First-principles data

Crystal; Space group; Case; Functional; Result
Ag3TiF7; R3m; -; DFT (r2SCAN); "lowest optical-branch frequency at the BZ center (negative for an imaginary mode) 66.70 1/cm; average high-frequency dielectric constant 3.448; zero-frequency electronic refractive index (directional average) 1.857; extraordinary minus ordinary refractive index -0.043"
Pt3Al; Pm-3m; -; MEAM (force field); lowest optical-branch frequency at the BZ center (negative for an imaginary mode) 128.8 1/cm
Mg2HgZnSe4; P-4m2, no. 115; -; DFT (PBEsol); lowest optical-branch frequency at the BZ center (negative for an imaginary mode) 24.93 1/cm
Sc2InN3; C2/c; -; DFT (r2SCAN); "lowest optical-branch frequency at the BZ center (negative for an imaginary mode) 135.7 1/cm; orientation-averaged phonon thermal conductivity at 300 K 11.74 W m-1 K-1; lattice thermal conductivity (κ_xx + κ_yy + κ_zz)/3 at 300 K with one isotope per element 11.75 W m-1 K-1"
Ge3Si7; Imm2; +1% uniaxial strain along [010], other dimensions held; DFT (PBEsol); lowest optical-branch frequency at the BZ center (negative for an imaginary mode) 76.65 1/cm
SrMg2Ti2O7; Imm2, no. 44; -; MACE-MPA-0 (machine-learned potential); lowest optical-branch frequency at the BZ center (negative for an imaginary mode) -119.1 1/cm
SnGe6Si; R3m; -; DFT (r2SCAN); lowest optical-branch frequency at the BZ center (negative for an imaginary mode) 50.86 1/cm
Au2ZnSiTe4; I-42m, no. 121; -; DFT (r2SCAN); lowest optical-branch frequency at the BZ center (negative for an imaginary mode) 19.21 1/cm
Ba3SrNb2O9; P-3m1; -2.4% biaxial strain in the (0001) plane; DFT (r2SCAN); "lowest optical-branch frequency at the BZ center (negative for an imaginary mode) -73.74 1/cm; average high-frequency dielectric constant 4.216; zero-frequency electronic refractive index (directional average) 2.053; extraordinary minus ordinary refractive index -0.082"
CoPtCu; Imm2, no. 44; -; DFT (r2SCAN); lowest optical-branch frequency at the BZ center (negative for an imaginary mode) -135.2 1/cm
Ba2CaTe3; P-3m1, no. 164; -; DFT-LDA; lowest optical-branch frequency at the BZ center (negative for an imaginary mode) 59.68 1/cm
Ba2ZnF6; P-3m1, no. 164; -; DFT (PBEsol); "lowest optical-branch frequency at the BZ center (negative for an imaginary mode) -66.31 1/cm; average high-frequency dielectric constant 2.773; zero-frequency electronic refractive index (directional average) 1.665; extraordinary minus ordinary refractive index -0.001"